Calculated properties

Crystal	Symmetry	System	Theory	Remark	Formation energy [eV]
alpha-CuH4O4P2	-	H_i^0 defect, 44-atom cell, μi = μi(pure element)	r2SCAN+D3(BJ)	-	0.5
Hg2Te5Zn3	Cm, monoclinic	Hg_Te^0 defect (site 3 of 5), 30-atom cell, μi = μi(pure element)	r2SCAN+SOC	doubtful: it includes the strain energy of another functional's geometry	2.9
Mg2Sr3	P4/mmm, tetragonal	V_Sr^0 defect (site 4 of 4), magnesium-rich, 40 atoms/cell	SevenNet-0 (machine-learned potential)	-	0.7
Ge3In2N8Zn3	Pm, monoclinic	V_N^0 defect (site 2 of 8), 32-atom cell, μi = μi(pure element)	MACE-MPA-0 (machine-learned potential)	-	2.1
Rh5TiZn2	I4/mmm, tetragonal	V_Rh^0 defect (next to 8 Rh and 4 Ti), 32-atom cell, μi = μi(pure element)	PET-OMAD-S (machine-learned potential)	-	2.4
OSn2Zr6	P4/mnc, tetragonal	Sn_Zr^0 defect (14-fold site), 36-atom cell, μi = μi(pure element)	BEEF-vdW	doubtful: it includes the strain energy of another functional's geometry	1.1
B2CaRh2	Fddd, orthorhombic	Ca_Rh^0 defect, 30-atom cell, μi = μi(pure element)	r2SCAN meta-GGA	-	4.7
Zr2TiS6	P-3m1	neutral Zr-on-Ti antisite, 36-atom cell, from the pure elements	BEEF-vdW	doubtful: it includes the strain energy of another functional's geometry	-0.9
AlB2InN4	Pm, monoclinic	V_B^0 defect (site 1 of 2), 32-atom cell, μi = μi(pure element)	PET-OMat-S (machine-learned potential)	-	6.4
LiS2Sn	R-3m, rhombohedral	Li_i^0 defect, 28-atom cell, μi = μi(pure element)	rev-vdW-DF2	doubtful: it includes the strain energy of another functional's geometry	-1.0
AlN2Sc	Pmc21, orthorhombic	Al_i^0 defect, 32-atom cell, μi = μi(pure element)	DFT (PBEsol)	-	4.0
Zr2InSn	P4/mmm	neutral Sn-on-In antisite, 32-atom cell, from the pure elements	HSE06 hybrid DFT	doubtful: it includes the strain energy of another functional's geometry	0.0
CaLa3Pt8	R3m, rhombohedral	V_Pt^0 defect (site 2 of 4), 48-atom cell, μi = μi(pure element)	rev-vdW-DF2	doubtful: it includes the strain energy of another functional's geometry	2.5
AlGa6InN8	P3m1, trigonal	N_i^0 defect, 48-atom cell, μi = μi(pure element)	r2SCAN meta-GGA	-	4.2
Pd12SbSc3	P4/mmm, tetragonal	V_Sc^0 defect (site 2 of 2), 32-atom cell, μi = μi(pure element)	r2SCAN meta-GGA	-	5.0
Au4BaSr	P6/mmm, hexagonal	V_Sr^0 defect, 24-atom cell, μi = μi(pure element)	MACE-MPA-0 (machine-learned potential)	-	3.2
AuGaSnZr	Pmmm, orthorhombic	V_Au^0 defect, 32-atom cell, μi = μi(pure element)	HSE06 hybrid DFT	doubtful: it includes the strain energy of another functional's geometry	1.1
AgSe3SrY	C2/m, monoclinic	V_Ag^0 defect, 36-atom cell, μi = μi(pure element)	HSE06 hybrid DFT	doubtful: it includes the strain energy of another functional's geometry	1.1
Au2Ba6PtZn	R3, rhombohedral	V_Au^0 defect (next to 1 Zn), 30-atom cell, μi = μi(pure element)	HSE06 hybrid DFT	doubtful: it includes the strain energy of another functional's geometry	1.3
Na2SO3	P-3	neutral Na vacancy (site 1 of 3), 36-atom cell, from the pure elements	HSE06 hybrid DFT	doubtful: it includes the strain energy of another functional's geometry	4.2
AgCa2Pd4Sb3	P-4m2, tetragonal	Ag_Pd^0 defect (site 3 of 3), 30-atom cell, μi = μi(pure element)	r2SCAN meta-GGA	-	0.9
Pt5S2Se6Te2	Cm, monoclinic	V_Te^0 defect (site 1 of 2), 30-atom cell, μi = μi(pure element)	HSE06+D3(BJ)	doubtful: it includes the strain energy of another functional's geometry	2.6
SSe3W2	Imm2, orthorhombic	Li_i^0 defect, 24-atom cell, μi = μi(pure element)	r2SCAN meta-GGA	doubtful: it includes the strain energy of another functional's geometry	-0.1
AsK2Pb2Sb	P3m1, trigonal	V_Sb^0 defect, 24-atom cell, μi = μi(pure element)	BEEF-vdW	doubtful: it includes the strain energy of another functional's geometry	1.2